Computed values

compound & case & theory & Si-Cl distance (forming bond) [Å] & BO_Mayer(Si–Cl) of the forming bond \\
\hline
the transition state of the gas-phase ligand exchange MoH3Cl + SiH4 → MoH4 + SiH3Cl & triplet path & ωB97X-D3(BJ) & 2.43 & 0.57 \\